{"compound": "cation-first Ga4PSb3/Ga3InAs4 interface with Ga3InAs4 under +2.5% strain", "method": "DFT (PBEsol)", "magnitude of the barrier strain [%]": 0.548}
{"compound": "cation-first AlIn3As2Sb2/InAs interface with InAs under −1.2% strain", "method": "DFT (PBEsol)", "magnitude of the barrier strain [%]": 3.10}
{"compound": "cation-first GaIn3P4/InAs interface with InAs under +0% strain", "method": "DFT (PBEsol)", "magnitude of the barrier strain [%]": 5.53}
{"compound": "SiGe on Ge at −2.5% strain, with Si–Si pairs", "method": "DFT (PBEsol)", "magnitude of the barrier strain [%]": 0.385}
{"compound": "GaInP2 on GaInAs2 at +0% strain, cation first", "method": "DFT (PBEsol)", "magnitude of the barrier strain [%]": 3.81}
{"compound": "cation-first AlIn3As4/AlGa3As2Sb2 interface with AlGa3As2Sb2 under +0.25% strain", "method": "DFT (PBEsol)", "magnitude of the barrier strain [%]": 1.26}
{"compound": "cation-first Ga2In2AsSb3/InAs interface with InAs under +0.25% strain", "method": "DFT (PBEsol)", "magnitude of the barrier strain [%]": 1.66}
{"compound": "AlAs on Ga2PAs at +0.5% strain, cation first", "method": "DFT (PBEsol)", "magnitude of the barrier strain [%]": 1.73}
{"compound": "Ge7Sn on Ge (ε = −1.2%)", "method": "DFT (PBEsol)", "magnitude of the barrier strain [%]": 3.05}
{"compound": "Al3InP2As2 on SiGe6Sn at −1.6% strain, cation first", "method": "DFT (PBEsol)", "magnitude of the barrier strain [%]": 0.248}
{"compound": "MgZnSe2 on Ga3InAs4 at +0% strain, cation first", "method": "DFT (PBEsol)", "magnitude of the barrier strain [%]": 0.315}
{"compound": "cation-first ZnSe/Ga3InAs4 interface with Ga3InAs4 under +0% strain", "method": "DFT (PBEsol)", "magnitude of the barrier strain [%]": 2.37}